First-principles data

- clean TiN(100), reaction [C2H5S]* + Ru(EtCp)2 → EtCp* + [C2H5S]Ru(EtCp) (Ru(EtCp)2 = bis(ethylcyclopentadienyl)ruthenium) at a full inhibitor layer of diethyl disulfide (bound by Et2S2 → 2 C2H5S*; 2.8 per nm²), surface cell area 1.78 nm², p = 10 Pa: transition-state theory on r2SCAN+rVV10 (remark: not checked against measurements; from a constrained structure, not a true saddle; its electronic state is in doubt; with estimated vibrations) log10 of the frequency factor for reaction of the adsorbed molecule in s⁻¹ at 250 °C 13.5, log10 of the forward rate constant from the adsorbed state (s⁻¹) at 250 °C -36.2
- Ge(100)-(2×1) with H-Ge-Ge-H surface dimers (one H per dimer atom), reaction PCl3 → PCl2* + Cl*, surface cell area 1.28 nm², p = 10 Pa: transition-state theory on HSE06-D3(BJ)//r2SCAN+rVV10 (remark: r2SCAN+rVV10 missed its lab check on sticking probabilities; a structure isn't fully relaxed; an approximate top, which may be no true saddle; other bonds change too; the saddle may be that of another motion) log10 of the forward rate constant from the adsorbed state (s⁻¹) at 250 °C -1.2
- amorphous HfO2 with 6.7 OH per nm², reaction O-H* + InMe3 → O-InMe2* + CH4 (InMe3 = trimethylindium) at a full inhibitor layer of (dimethylamino)trimethylsilane (bound by SiMe3(NMe2) + H* → SiC3H9* + C2H7N; 2.5 per nm²), 1.19 nm² cell: rev-vdW-DF2//r2SCAN+rVV10 (remark: not checked against measurements; one patch of a glass that a learned potential made) ETS relative to the separated reactants 0.12 eV, activation energy from the adsorbed state 0.46 eV, change in transition-state energy due to the inhibitor (inhibited − uninhibited, most favorable site on each) 0.68 eV, ΔEr for forming the adsorbed products from the non-interacting reactants -0.75 eV, reaction energy including product desorption, relative to the separated reactants -1.56 eV
- clean Co(0001) surface, reaction CoCp(CO)2 → Co(CO)2* + C5H5* (CoCp(CO)2 = dicarbonyl(cyclopentadienyl)cobalt) at a full inhibitor layer of aniline (bound by aniline → C6H6N* + ½ H2; 2.0 per nm²), less one molecule per cell,, surface cell area 1.47 nm², p = 10 Pa: transition-state theory on rev-vdW-DF2//r2SCAN+rVV10 (remark: not checked against measurements; from a constrained structure, not a true saddle; other bonds change too; the product can fall back, so it assumes a further step that takes 1 s; with estimated vibrations) log10 of the site-normalised net rate (s⁻¹) at 150 °C, parallel reactions not considered -9.6, log10 of the site-normalised net rate (s⁻¹) at 250 °C, parallel reactions not considered -7.7, log10 of the site-normalised net rate (s⁻¹) at 350 °C, parallel reactions not considered -6.4